| compound | space group | measured | functional | result |
|---|---|---|---|---|
| O3W | R3 | O3W (yellow, P21/c): formation enthalpy -840 kJ/mol (298 K) | r2SCAN+U | formation energy from the elements -2.17 eV/atom |
| AuInTa6 | F4_132 | - | DFT-r2SCAN | net magnetic moment μ 0.00 μB per atom |